When Sr2Au4Ge3Bi (P-4m2, No. 115) is calculated with r2SCAN, the 6s orbital population per Bi atom (occupied states) is 1.9, the DOS-weighted average of E − EF over occupied Bi 6s states is -11.08 eV, the 6p orbital population per Bi atom (occupied states) is 3.5 and the DOS-weighted average of E − EF over occupied Bi 6p states is -3.33 eV.